Simulation summary

According to DD-RSH-CAM, a La dopant on a Ge site in ordered GeSe0.75S0.25 (space group P-1) (chemically ordered alloy, 2i lattice site, coordination shell of 1 S and 2 Se with mean radius 2.53 Å) (remark: a further charge may be stable; this method missed its lab check) has a highest stable charge of 1 e and a lowest stable charge of 0.00 e.

According to r2SCAN with HSE06 band edges, the Ta interstitial in 4H-silicon carbide (remark: a lower state may be missing; a charge may not be stable) has a highest stable charge of 5 e.

According to r2SCAN with HSE06 band edges, the K interstitial in o-hafnia (space group Pca21) (remark: the carriers may be the host's own; a lower state may be missing; a further charge may be stable) has a highest stable charge of 1 e and a lowest stable charge of 0.00 e.

At the r2SCAN with HSE06 band edges level, the H interstitial in c-boron arsenide (remark: not checked against measurements) shows a highest stable charge of 1 e and a lowest stable charge of -1 e.

At the DD-RSH-CAM level, the F interstitial in zincblende cadmium sulphide (remark: a lower state may be missing; this method missed its lab check) shows a highest stable charge of 1 e and a lowest stable charge of -1 e.

At the r2SCAN with HSE06 band edges level, the B interstitial in ordered Ga0.125Al0.875N (space group Cm) (chemically ordered alloy) (remark: a lower state may be missing) shows a highest stable charge of 3 e and a lowest stable charge of -1 e.

At the HSE06 level, the Na interstitial in rutile titanium dioxide (space group P42/mnm) (remark: a lower state may be missing; a further charge may be stable; this method missed its lab check) shows a highest stable charge of 1 e and a lowest stable charge of 0.00 e.

According to HSE06, a Sb substitutional in silicon-I (remark: a further charge may be stable; this method missed its lab check) has a highest stable charge of 1 e and a lowest stable charge of 0.00 e.

According to DD-RSH-CAM, interstitial Ag in diamond-cubic Ge (space group Fd-3m) (remark: a lower state may be missing; this method missed its lab check) has a highest stable charge of 1 e and a lowest stable charge of 0.00 e.

According to HSE06, the Ru interstitial in zincblende gallium arsenide (space group F-43m) (remark: a lower state may be missing; a charge may not be stable; this method missed its lab check) has a highest stable charge of 2 e.

According to r2SCAN with HSE06 band edges, interstitial As in alpha-Ga2O3 (space group R-3c) (remark: a lower state may be missing; the guest may have taken a host atom's site) has a highest stable charge of 5 e.

According to r2SCAN with HSE06 band edges, a Gd dopant on a Zr site in ferroelectric orthorhombic zirconium dioxide (remark: the carriers may be the host's own; a charge may not be stable; this method missed its lab check) has a highest stable charge of 1 e.

At the r2SCAN with HSE06 band edges level, a Ca dopant on an Al site in alpha-aluminum oxide (space group R-3c) (remark: a further charge may be stable; this method missed its lab check) shows a highest stable charge of 0.00 e and a lowest stable charge of -1 e.

At the HSE06 level, the Ru interstitial in ordered Ge0.25Si0.75 (space group P-4m2) (chemically ordered alloy) (remark: a lower state may be missing; this method missed its lab check) shows a highest stable charge of 1 e and a lowest stable charge of 0.00 e.

At the r2SCAN+rVV10 with HSE06 band edges level, the C interstitial in aluminum antimonide (AlSb) (space group F-43m) (remark: a lower state may be missing) shows a highest stable charge of 1 e and a lowest stable charge of -2 e.

According to HSE06, Re on Zn's site in ZnTe (space group F-43m) has a highest stable charge of 1 e and a lowest stable charge of -2 e.

At the r2SCAN with HSE06 band edges level, a Na dopant on a Zn site in indium gallium zinc oxide (ZnInGaO4) (space group R3m) (remark: a further charge may be stable; this method missed its lab check) shows a highest stable charge of 0.00 e and a lowest stable charge of -1 e.

According to HSE06, a C dopant on an In site in c-indium(III) oxide (at the 24d position, 6 × O at ⟨d⟩ = 2.19 Å) (remark: this method missed its lab check) has a highest stable charge of 1 e and a lowest stable charge of 0.00 e.

At the DD-RSH-CAM level, a Ru dopant on a B site in c-boron nitride (remark: a charge may not be stable) shows a highest stable charge of 2 e.

At the DD-RSH-CAM level, the Ag interstitial in 2H-tungsten diselenide (space group P63/mmc) (remark: a lower state may be missing; this method missed its lab check) shows a highest stable charge of 1 e and a lowest stable charge of 0.00 e.

At the DD-RSH-CAM level, a H dopant on a Te site in rhombohedral germanium telluride (remark: a further charge may be stable; this method missed its lab check) shows a highest stable charge of 0.00 e and a lowest stable charge of -1 e.

At the HSE06 level, a Pt dopant on a Ga site in wurtzite gallium nitride shows a highest stable charge of 2 e.

At the HSE06 level, interstitial Au in MgO (space group Fm-3m) (remark: a further charge may be stable; a lower state may be missing; this method missed its lab check) shows a highest stable charge of 3 e and a lowest stable charge of -1 e.

According to r2SCAN+rVV10 with HSE06 band edges, I on Te's site in alpha-As2Te3 (space group C2/m) (on the 4i site with 3 As neighbours at a mean 2.82 Å) (remark: a lower state may be missing; a further charge may be stable; this method missed its lab check) has a highest stable charge of 1 e and a lowest stable charge of -1 e.